Compound	System	Method	Interatomic distance between Si and the closest of the oxygen atoms neighboring it or its unrelaxed position [Å]	Longitudinal spring constant between silicon and its nearest oxygen atom among the neighbors of its relaxed and initial positions [eV/Å²]	Distance r(Si–O) to the 2nd nearest of the O atoms adjacent to Si or to its site before relaxation [Å]	Longitudinal force constant between Si and the 2nd nearest of the O atoms neighboring it or its starting site [eV/Å²]	Distance r(Si–O) to the 3rd nearest of the O atoms adjacent to Si or to its site before relaxation [Å]	Stretching constant k(Si–O) for the 3rd nearest O among atoms neighboring Si or its starting site [eV/Å²]
monoclinic ZrO₂	Si replacing Zr, charge q = 0, with off-site relaxation of Si	r2SCAN	1.64	20.0	1.66	17.7	1.69	13.5